Computed values

- a-InGaZnO₄ at a low density of 5.24 g/cm³, O atom (bonded to 1 In and 3 Zn; 3.60 Å from the defect) at an O vacancy (charge +2; the missing O was bonded to 2 In and 2 Zn; nearest metals Zn at 2.3 Å, Zn at 3.1 Å, In at 3.1 Å and In at 3.2 Å): r2SCAN (remark: such values missed their lab check; a learned potential made the glass) ¹⁷O C_Q -4.67 MHz, EFG asymmetry parameter η 0.69
- amorphous oxide with a metal composition of In:Ga:Zn = 2:1:2, O atom (neighbours Ga at 1.96 Å (which has 4 O), Ga at 1.97 Å (5 O), In at 2.43 Å (6 O), In at 2.44 Å (7 O); 2.55 Å from the defect) at interstitial H (charge -1; as H on metal; nearest metals Ga at 1.7 Å, In at 1.9 Å, In at 3.0 Å, Ga at 3.0 Å and In at 3.2 Å): LAK on r2SCAN geometries (remark: such values missed their lab check; a learned potential made the glass; usually not the lowest form at this charge) ¹⁷O C_Q -2.85 MHz, EFG asymmetry parameter η 0.60
- amorphous Ga-Zn-O with Ga:Zn = 1:1, O atom (bonded to 1 Ga and 2 Zn; 2.48 Å from the defect) at interstitial H (charge +1; as a hydroxyl; nearest metals Zn at 2.3 Å, Zn at 2.4 Å, Zn at 2.5 Å, Zn at 2.8 Å and Zn at 3.2 Å): r2SCAN (remark: such values missed their lab check; a learned potential made the glass) ¹⁷O C_Q 4.21 MHz, EFG asymmetry parameter η 0.42